Ba<sub>3</sub>GeO<sub>5</sub>(1 0 1) surface in I4/mcm, no. 140
functional: r2SCAN
surface energy: 0.74 J/m2

antiperovskite Mn<sub>3</sub>NiN(2 1 0) surface in Pm-3m, no. 221
functional: r2SCAN
surface energy: 1.68 J/m2

YMoN<sub>2</sub>(1 0 2) surface in P-1, no. 2
functional: r2SCAN
remark: perhaps lowered by a distortion
surface energy: 1.09 J/m2

BaLa<sub>2</sub>O<sub>4</sub>(1 1 2) surface in Cmce, no. 64
functional: r2SCAN
remark: may be polar
surface energy: 0.51 J/m2

Sb3AsS6 in Pmc21, (013) surface
functional: r2SCAN+rVV10
surface energy: 0.28 J/m2

CdIn<sub>3</sub>Sb<sub>3</sub>Te(01-12) surface in R3m, no. 160
functional: r2SCAN+rVV10
surface energy: 0.53 J/m2

CuHg<sub>2</sub>BS<sub>4</sub>(1 0 3) surface in I-4, no. 82
functional: r2SCAN+rVV10
surface energy: 0.54 J/m2

trigonal Te(11-20) surface
functional: r2SCAN+rVV10
surface energy: 0.27 J/m2

wolframite-type MgWO<sub>4</sub>(0 1 0) surface in P2/c, no. 13
functional: r2SCAN
surface energy: 0.66 J/m2

FeCo<sub>4</sub>Ga(1 1 -2) surface in C2/m, no. 12
functional: r2SCAN
surface energy: 2.15 J/m2

CuGe2As3 in Cc, (101) surface
functional: r2SCAN
surface energy: 0.69 J/m2

YMgPd(20-21) surface in P-62m, no. 189
functional: r2SCAN
surface energy: 1.13 J/m2